First-principles data

| Formula | Symmetry | Case | Functional | Remark | Substitution energy [eV] |
|---|---|---|---|---|---|
| Pd2AuSe3 | P-3m1 | substitutional Bi on the Au site, 1 in 6 | rev-vdW-DF2 | doubtful: it includes the strain energy of another functional's geometry | -1.02 |
| Zr2InN | P63/mmc | substitutional Na on the Zr site, 1 in 16 | DFT (r2SCAN) | - | 1.99 |
| Ta2O5 (tantala) | Cmmm | substitutional Pd on the Ta site, 1 in 8 | hybrid DFT (HSE06) | - | 12.24 |
| hexagonal BaFeO3 | - | substitutional Mn on the Fe site (site 2 of 2), 1 in 6 | DFT (PBEsol) | - | -1.06 |
| YNi3Zn2 | Cmmm | substitutional Ti on the Y site, 1 in 6 | PET-OMAD-S (machine-learned potential) | - | 1.39 |
| Si11C | P-4m2 | Ge substituting for Si (site 4 of 6), 1 in 44 | r2SCAN+SOC | - | 0.09 |
| LaVOSe2 | C2/m | substitutional Co on the vanadium site (12-fold site), 1 in 6 | DFT (PBEsol) | - | 2.09 |
| MgZr4InC2 | P-6m2 | substitutional Zn on the In site, 1 in 4 | SevenNet-0 (machine-learned potential) | - | 0.59 |
| A15 triniobium aluminide | Pm-3n | substitutional Be on the Al site, 1 in 8 | DFT (r2SCAN) | - | 1.31 |
| GeS2 | P42/nmc | Se substituting for S, 1 in 16 | LDA+SOC | doubtful: it includes the strain energy of another functional's geometry | 0.36 |
| Zr3CuAl3Si2 | P31m | substitutional In on the Al site, 1 in 9 | N12 | doubtful: it includes the strain energy of another functional's geometry | 0.93 |
| BaTiO3 (BTO) | Amm2 | substitutional Gd on the Ti site, 1 in 8 | DFT (r2SCAN) | - | 2.58 |
| GeSi4 | I41/amd | substitutional P on the Ge site, 1 in 10 | DFT (PBEsol) | - | 0.12 |
| NbMo3S3Se5 | Cm | substitutional Bi on the S site (next to 2 Mo and 1 Nb), 1 in 6 | r2SCAN+rVV10 | doubtful: it includes the strain energy of another functional's geometry | 2.36 |
| InGeO3 | P-31m | substitutional Al on the Ge site, 1 in 6 | hybrid DFT (HSE06) | doubtful: it includes the strain energy of another functional's geometry | -1.16 |
| Cu3Au-type VPt3 | - | substitutional W on the Pt site, 1 in 24 | MACE-MPA-0 (machine-learned potential) | - | 0.12 |
| Ti3B4 | C2/m | substitutional Cd on the Ti site (7-fold site), 1 in 15 | r2SCAN-L | doubtful: it includes the strain energy of another functional's geometry | 3.87 |
| Ca5GaGe2 | I4/mcm | substitutional Sn on the Ga site, 1 in 4 | hybrid DFT (HSE06) | - | -1.28 |
| SrPt2Zn3 | P6/mmm | substitutional La on the Sr site, 1 in 6 | DFT (r2SCAN) | - | -0.54 |
| ZrPdAl5 | P4/mmm | Zn substituting for Al (11-fold site), 1 in 20 | DFT (PBEsol) | - | -0.04 |
| pseudowollastonite-type strontium metasilicate | - | substitutional Ag on the Sr site (site 2 of 2), 1 in 6 | DFT (PBEsol) | - | 8.18 |
| CaCu2Zn9 | P6/mmm | substitutional In on the Zn site (8-fold site), 1 in 27 | r2SCAN+D3(BJ) | - | -0.19 |
| La3MnGaSe7 | P63 | P substituting for Se (site 2 of 3), 1 in 28 | DFT (PBEsol) | not the ground state | 1.89 |
| Ag2HgSnSe2Te2 | C2 | substitutional Au on the Ag site, 1 in 8 | hybrid DFT (HSE06) | doubtful: it includes the strain energy of another functional's geometry | 0.47 |